{"compound": "AgIn2Au", "space_group": "Cmmm", "method": "DFT-LDA", "density of states within about 0.2 eV of the Fermi level [states/eV per atom]": 0.288, "mean Fermi velocity [10⁵ m/s]": 10.43}
{"compound": "FeB-type YNi", "system": "(100) in-plane biaxial strain of +2.25%", "method": "GGA-PBE", "density of states within about 0.2 eV of the Fermi level [states/eV per atom]": 0.761}
{"compound": "NbSSe", "system": "two-dimensional structure", "method": "GFN1-xTB (tight binding)", "density of states within about 0.2 eV of the Fermi level [states/eV per atom]": 1.535}
{"compound": "Mo3C2", "space_group": "P63/mmc", "system": "lattice fixed to that of Ti3C2", "method": "AM05", "density of states within about 0.2 eV of the Fermi level [states/eV per atom]": 0.611}